Calculated properties

| compound | space group | method | result |
|---|---|---|---|
| WMoC | No. 160 | PET-OMat-S (machine-learned potential) | elastic stiffness constant C44 85.77 GPa; ν (Hill average) 0.329; longitudinal sound velocity v_l (polycrystalline) 5.742 km/s; polycrystalline transverse sound velocity 2.896 km/s; θ_D from the mean sound velocity 416.7 K |
| BaSr2Si6N2O12 | P-3 | MACE-MPA-0+D3(BJ) (machine-learned potential) | elastic stiffness constant C44 33.08 GPa; highest Γ-point phonon frequency of the simulation cell 1021 cm-1; Ba3Si6N2O12–Sr3Si6N2O12 mixing energy (P-3 endmembers as reference) 2.136 meV atom⁻¹; ν (Hill average) 0.278; longitudinal sound velocity v_l (polycrystalline) 5.597 km/s; polycrystalline transverse sound velocity 3.104 km/s |